Calculated properties

crystal; symmetry; theory; energy of formation [eV per atom]
CaY3Al8; R3m; MACE-MPA-0 (machine-learned potential); -0.48